Computed values

Q: What does PBEsol on r2SCAN geometries give for Pd migration by the vacancy mechanism in IrSi (Pnma) (on Si's site, paired with a vacancy of Si, axes b < a < c) (remark: the same calculation in r2SCAN missed its lab check; an upper bound)?
A: The Ea for diffusion at constant cv is 0.43 eV.

Task: estimate the HSE06-D3(BJ)//r2SCAN+rVV10 result for the reaction HfBr3* + F* + HBr(g) → HfBr4* + HF(g) at a top Hf atom (originally bonded to 6 F; already out on the surface, 6.3 Å from its lattice site) on fluorinated m-HfO2(-111) with 18.3 F/nm² (reconstructed surface, 1.31 nm² cell) (remark: not checked against measurements; a state may be metastable; the surface has many rebuilt forms, and lower ones may exist; the surface is metastable, as it has a lower form).
Answer: energy change on ligand uptake 0.33 eV

Q: What does r2SCAN with half a core hole give for an O atom (neighbours Ga at 1.90 Å (which has 3 O), In at 2.10 Å (6 O), In at 2.17 Å (6 O); 2.13 Å from the defect) at an O vacancy (charge 0; the missing O was bonded to 1 In and 2 Ga; nearest metals Ga at 1.5 Å, Ga at 1.7 Å, In at 2.3 Å, In at 3.5 Å and In at 3.6 Å) in amorphous In-Ga-O with In:Ga = 1:1 (convolved with a 1 eV broadening function, energies calibrated on the observed peak of ZnO) (remark: not checked against measurements; a learned potential made the glass)?
A: The X-ray absorption cross-section σ at O K-edge peak 1 of 4 is 0.88 Mb, the O K-edge XANES peak height (absolute cross section, 2nd of 4 peaks) is 0.81 Mb, the σ_peak (O K-edge XAS, peak 3 of 4) is 0.98 Mb and the oxygen K-edge X-ray absorption cross section at peak 4 of 4 is 0.39 Mb.

Task: estimate the G0W0@ωB97X-D3(BJ)//ωB97X-D3(BJ) result for gaseous Mo(N2) (name: (dinitrogen)molybdenum) (remark: not checked against measurements).
Answer: binding energy of occupied level 1, counted from the highest, with levels of like energy grouped 7.1 eV, binding energy of occupied level 2, counted from the highest, with levels of like energy grouped 8.2 eV, binding energy of occupied level 3, counted from the highest, with levels of like energy grouped 15.7 eV, binding energy of occupied level 4, counted from the highest, with levels of like energy grouped 16.9 eV, binding energy of occupied level 5, counted from the highest, with levels of like energy grouped 19.1 eV and binding energy of occupied level 6, counted from the highest, with levels of like energy grouped 34.9 eV

Q: What does r²SCAN give for a freestanding 1.17 nm thick membrane with (110) surface orientation, made of cubic Nb (Im-3m, #229) (5-atomic-layer slab, ordered N adsorption on the top side at a coverage of 6.4 × 10¹⁴ atoms/cm²) (remark: magnetic here, unlike the bulk, perhaps spuriously)?
A: The adsorbate height h_N measured from the film's topmost atom is 0.71 Å and the smallest N adatom–Nb nearest-neighbour separation is 1.96 Å.

Q: What does optB88-vdW//rev-vdW-DF2 give for CH3CH2I* → C2H5* + I* on Cp-precovered Rh(111) (1.9 Cp/nm²) (supercell area of 1.57 nm²) (remark: not checked against measurements)?
A: The energy change of the surface reaction, each species adsorbed on its own is -1.35 eV.

Task: estimate the r2SCAN ΔSCF on r2SCAN+rVV10 geometries result for an N atom (in C10H31N5Ta; bonded to H, 2 C and Ta; donating an H bond to O) of reacted Ta(NMe2)5 (turned into C10H31N5Ta (with H from the slab, on Hf and O)) on monoclinic HfO2(-111) hydroxylated to 2.3 bridged and 2.3 terminal OH groups/nm² (adsorbate coverage of 0.76 per nm²) (remark: not checked against measurements; other products may be lower).
Answer: core-level N 1s binding-energy shift relative to N bonded to 2 C and Ta in gaseous Ta(NMe2)5, a mean over 5 such atoms 1.74 eV, ΔEIS(N 1s) relative to N bonded to 2 C and Ta in gaseous Ta(NMe2)5, averaged over 5 such atoms 2.03 eV and final-state (screening) part of the N 1s shift relative to N bonded to 2 C and Ta in gaseous Ta(NMe2)5, a mean over 5 such atoms -0.29 eV

Q: What does r2SCAN molecular dynamics give for one impact of a neutral 35 eV Ar atom on Si0.5Ge0.5(100)-2×1 passivated with one chlorine atom per dimer atom (incident normally, aim point 0.1 Å from the uppermost atom, Cl, path passing Cl 2.0 Å above the top at 0.10 Å and Ge at the top at 0.75 Å, slab at 0 K, depth is distance below the host's highest atom, negative above it) (remark: one trajectory, not a mean)?
A: The change in potential energy ΔU at t = 1 fs is -0.01 eV, the change in potential energy ΔU at t = 6 fs is 0.07 eV, the change in potential energy ΔU at t = 11 fs is 1.05 eV, the change in potential energy ΔU at t = 16.2 fs is 7.21 eV, the change in potential energy ΔU at t = 21.4 fs is 18.79 eV and the change in potential energy ΔU at t = 25.9 fs is 16.27 eV.

Task: estimate the rev-vdW-DF2//r2SCAN+rVV10 result for the removal of one surface atom as MgF2(g) on fluorinated MgO(111), with 13.1 bridging F per nm², after adsorbing 6.6 HF per nm² (0.92 nm² cell) (remark: not checked against measurements; a rebuilt layer, which a real surface needn't reach; an upper bound).
Answer: E_rem, lowest value among the sites found, any ligands sourced from the surface 4.18 eV

Task: estimate the rev-vdW-DF2 result for CH3OH(ads) on Ir(211) with an initial acetylacetonate coverage of 1.6 per nm² (1.82 nm² cell, acac: acetylacetonate) (remark: this method missed its lab check on clean surfaces; the layer has a lower arrangement that the search missed; the search may have missed a lower arrangement of the layer; the clean surface's cell may differ in width).
Answer: adsorption energy difference from the bare surface (positive if weaker) -0.17 eV

Task: estimate the r²SCAN result for an O atom (bonded to 2 In and 1 Ga; 2.86 Å from the defect) at an O vacancy (charge +2; the missing O was bonded to 3 In; nearest metals In at 2.3 Å, In at 2.4 Å, In at 2.8 Å, In at 3.6 Å and In at 3.6 Å) in amorphous In-Ga-Zn oxide (In:Ga:Zn = 4:1:1) (remark: not checked against measurements; a learned potential made the glass; includes a lasting rearrangement of the glass; without the cell's charged background, about 0.2 eV higher per unit of positive charge; with the core hole its sign may differ).
Answer: initial-state O 1s core-level binding energy shift relative to the O average in the defect-free film 0.65 eV and initial-state O 1s core-level binding energy shift relative to the same atom in the defect-free structure 0.30 eV

Task: estimate the r²SCAN result for an O atom (bonded to 2 In and 2 Zn; 2.80 Å from the defect) at an O vacancy holding two H (charge +2; as one H on metal and a hydroxyl; the missing O was bonded to 2 In and 2 Zn; nearest metals Zn at 1.9 Å, Zn at 1.9 Å, In at 2.6 Å, In at 2.9 Å and Zn at 3.3 Å) in amorphous In-Zn-O with In:Zn = 1:5 (remark: such values missed their lab check; a learned potential made the glass).
Answer: C_Q(¹⁷O) 2.78 MHz and EFG asymmetry parameter η 0.71